- amorphous InGaZnO$_{4}$ quenched at 3 K/ps, O atom (bonded to 3 In and 1 Zn; 3.54 Å from the defect) at an O vacancy holding one H (charge -1; as H on metal; the missing O was bonded to 2 In and 1 Ga; nearest metals Ga at 1.7 Å, In at 1.8 Å, In at 2.2 Å, Ga at 3.3 Å and Zn at 3.5 Å): r2SCAN meta-GGA (remark: not checked against measurements; a learned potential made the glass; it may ionize in a larger cell; metals trap two of the electrons, and in HSE06 such forms are almost never as stable as charge +1; without the cell's charged background, about 0.2 eV higher per unit of positive charge; with the core hole its sign may differ) initial-state O 1s core-level shift (CLS) from the mean O binding energy in the defect-free film -0.09 eV, defect-induced initial-state shift in the O 1s binding energy of the same atom -0.24 eV
- the gas-phase reaction RuCpI(CO)2 → RuCp(CO)2 + I: r²SCAN-D4//PBE0-D3(BJ) (remark: not checked against measurements) bond dissociation enthalpy, ΔH_298 232.3 kJ/mol
- threefold-coordinated C atom on a top-layer Si site (three C neighbors, one dangling bond) near the polar 4H-SiC/SiO$_{2}$ interface in model 4, 0.9 Å into the 4H-SiC from interface 1, the Si face, (0001), of 4H-SiC against SiO2, total charge 0, reaction: C-H + H′2 → C-H′ + HH′: r2SCAN meta-GGA (remark: one path at one site in one model; the same calculation in HSE06 missed its lab check) initial-state energy relative to the isolated neutral passivated site and gas-phase H$_{2}$ 0.14 eV, saddle-point energy measured from the neutral passivated site and a gas-phase H$_{2}$ molecule at infinite separation 4.34 eV, E$_{final}$ − [E(isolated neutral passivated site) + E(H$_{2}$, gas)] 0.14 eV
- adsorbate-free Rh (111) facet, C atom (bonded to 3 H and C) of intact adsorbed acetic acid, coverage 1.01 per nm²: r²SCAN+rVV10 bond distance R(C–H) 1.09 angstrom, d(C–C) 1.49 angstrom, height z (z = 0 at the top heavy atom of the adsorbate-free surface) 4.5 angstrom
- H_i defect in amorphous In-Ga-Zn oxide, cation ratio In:Ga:Zn = 1:4:1, 174-atom sample no. 5: HSE06 (relaxed in HSE06) + transition-state theory with r²SCAN prefactors (remark: a learned potential made the glass; the activation energy is too high, to judge by measurements) log10 D (cm²/s) at 300 °C, E$_{F}$ at the CBM, with trapping in charge state -1 -14.3
- gaseous Mg(OEt), name: ethoxomagnesium: PBE0-D3(BJ)//ωB97X-D3(BJ) (remark: not checked against measurements) vertical ionization energy 7.52 eV, adiabatic IP 7.36 eV, vertical EA 1.08 eV, adiabatic electron affinity (EA_a) 1.18 eV, anion VDE 1.22 eV
- α-quartz SiO2(0001) with 9.7 geminal silanols per nm², etch step (*O)SiF3 + HBr(g) → *OH + SiBrF3(g) (HBr breaking the last Si-O back bond; once the site has reacted with 1 HF), 1.44 nm² cell: transition-state theory on HSE06-D3(BJ)//r²SCAN+rVV10 with a CCSD(T) cluster correction (remark: r2SCAN+rVV10 missed its lab check on barriers) common logarithm of the rate in s⁻¹ per empty site for crossing the barrier from the gas at 1 Torr and 25 °C -25.2, common logarithm of the rate in s⁻¹ per empty site for crossing the barrier from the gas at 1 Torr and 250 °C -13.5, common logarithm of the rate in s⁻¹ per empty site for crossing the barrier from the gas at 1 Torr and 600 °C -7.2, log10 of the rate constant in s⁻¹ for passage from the adsorbed state through the TS at 25 °C -18.5, log10 of the rate constant in s⁻¹ for passage from the adsorbed state through the TS at 250 °C -5.3
- NbP in I4$_{1}$md, self-supporting film (orientation (112), thickness 0.44 nm), 4 atomic layers, unlike faces with the top one Nb-terminated: r2SCAN meta-GGA N(E$_{F}$) (with broadening, E$_{F}$ within the gap) 0.0383 states/(eV atom)
- bare TiN(100), surface Ti atom (bonded to 5 N, and to Xe of the adsorbate; 0.1 Å below the adsorbate-free surface's top heavy atom) beside reacted XeF2 (split into Xe (on Ti) and 2 × F (on Ti)), coverage 0.86 per nm²: r²SCAN ΔSCF on r²SCAN+rVV10 geometries (remark: its lab check passed, but had no case like this; its calibration, in a metal, may not carry over; other products may be lower) Ti 2p3/2 core-level binding energy (CLBE, Fermi-level reference, aligned to one measured peak) 454.81 eV
- ZrO$_{2}$ in the polar orthorhombic Pca2_1 structure with Mo replacing 12.5% of the cations and 6.25% of the cation sites left empty for charge compensation, stress-free, one quasi-random Zr26Mo4O64 cell: DFT-LDA (remark: not checked against measurements) direction-averaged optical permittivity 5.73
- the reaction TaNF2* → TaNF* + F* on N-terminated ε-TaN(10-11): harmonic transition-state theory on rev-vdW-DF2 (remark: this method missed its lab check on barriers) base-10 logarithm of the forward reaction rate constant in s⁻¹ at 200 °C 5.4, base-10 logarithm of the forward reaction rate constant in s⁻¹ at 300 °C 6.7, base-10 logarithm of the forward reaction rate constant in s⁻¹ at 400 °C 7.6, log10 of the backward rate constant in site⁻¹ s⁻¹ at 300 °C and unit coverages 5.3
- free-standing (011) slab of polar orthorhombic (Pca21) Hf$_{0.5}$Zr$_{0.5}$O$_{2}$ with 8 cation layers, polar axis c, Hf and Zr in alternate planes, with 1 × (O replaced by N on the positive face and H⁺ added on the negative face) per 37 Å² cell: r²SCAN+rVV10 (remark: not checked against measurements; rough, as the bare film leaves this phase) formation energy per surface charge pair from the bare film and NH$_{3}$, with H$_{2}$O as byproduct (negative values are favorable) 2.074 eV
- gaseous SiF2(OSiH3), name: difluoro(siloxo)silicon: binary-encounter-Bethe (BEB) theory on Hartree-Fock orbitals with an ωB97M-V threshold (remark: not checked against measurements) ⟨σ$_{ion}$ v⟩ for Maxwellian electrons at kT_e = 2 eV 1.2e-16 m³/s, ⟨σ$_{ion}$ v⟩ for Maxwellian electrons at kT_e = 3 eV 1.1e-15 m³/s, ⟨σ$_{ion}$ v⟩ for Maxwellian electrons at kT_e = 5 eV 8.1e-15 m³/s, ⟨σ$_{ion}$ v⟩ for Maxwellian electrons at kT_e = 10 eV 5e-14 m³/s
- uncharged aqueous species [Ta(C$_{2}$F$_{3}$O$_{2}$)(OH)$_{4}$(H$_{2}$O)], distorted octahedral, singlet, ligand bound by 1 carboxyl O; ligand, in any protonation state: trifluoroacetate: ωB97M-V/SMD//B3LYP-D4 with no outer waters partial charge on Ta from IAO population analysis 2.00 e, intrinsic atomic orbital charge on the trifluoroacetate ligand -0.66 e, average OH ligand charge (IAO) -0.36 e, net IAO charge on the coordinated water molecule 0.12 e, max q$_{IAO}$(H) 0.434 e
- MoP in P$\bar{6}$m2, self-supporting film (orientation (11$\bar{2}$0), thickness 1.13 nm), 7 atomic layers: RPBE on rescaled r²SCAN geometries (remark: not checked against measurements) per-atom excess energy E$_{exc}$ vs. bulk (0 K) 0.354 eV atom⁻¹, effective surface energy γ$_{eff}$ at 0 K (excess energy per nominal area) 2.20 J m⁻²
- polar orthorhombic (Pca21) Hf$_{0.5}$Zr$_{0.5}$O$_{2}$ with Yb on 12.5% of the cation sites and compensating vacancies on 3.12% of the O sites, stress-free, one quasi-random Hf14Zr14Yb4O62 cell, uniform polarization reversal with the polar and spacer layers swapping roles: DFT (PBEsol) (remark: not checked against measurements) transition-state energy for polarization switching, relative to the initial polar state 38.9 meV per formula unit, ΔE between final and initial polarization states, E$_{final}$ − E$_{initial}$, with dopants kept on their original sites 37.5 meV per formula unit, spontaneous polarisation along c, taken as half the switched charge 41.2 μC cm⁻²